DFT results

[DFT-LDA] MnP-type NiSi [Pnma], (001) surface, 8.3 Å film (remark: doubtful: it includes the strain energy of another functional's geometry): surface energy per unit area = 2.27 J m-2
[r2SCAN meta-GGA] Pb6S2Te3Se [Cm]: ΔEf = -0.58 eV per atom
[DFT (PBEsol)] LaY3Ag2 [P4/mmm]: average volume per atom = 26.2 Å3/atom
[N12] YSi2 [P6/mmm], Ge-for-Si substitution, 1 in 16: substitution energy = 0.39 eV
[r2SCAN meta-GGA] MgLaCuGa [F-43m]: cell parameter a = 6.997 angstrom
[r2SCAN meta-GGA] ordered CuTe0.5Se1.5 [Cc], (010) surface, 5.7 Å film: electron affinity = 4.73 eV
[HSE06 hybrid DFT] Mg8SiSn3, (111) film, about 12 Å thick: E_vac − E_VBM = 3.52 eV
[PET-OMat-S (machine-learned potential)] Mg2Pd4AuBi [R-3m], (11-20) surface, 9.1 Å film: surface energy per unit area = 0.80 J m-2